sX-LDA run on Cs3Rb2I5, thin (100)-oriented layer, around 8 Å thick, {211} surface in the parent cubic setting, substitutional K on the outermost Cs sites finished: calculated minimum vertical band gap = 3.267 eV
DFT (PBEsol) run on CaPd2GeSi(100) surface in I4mm, #107, film thickness 6.3 Å (remark: doubtful) finished: DOS within ~0.2 eV of EF = 0.677 states/eV per atom
PBEsol+SOC run on MoCuAl2 in P4/mmm, #123 finished: DOS within ~0.4 eV of EF = 0.563 states/eV per atom, largest atomic spin magnetic moment = 0.171 μ_B, largest single-atom μ_orb (magnitude) = 0.006 μ_B
DFT (PBEsol) run on V(111) surface in Im-3m, #229, film thickness 12.0 Å finished: surface energy σ = 3.00 J/m2 [lab value: V (bcc, Im-3m): mean surface energy = 2.5 J/m²]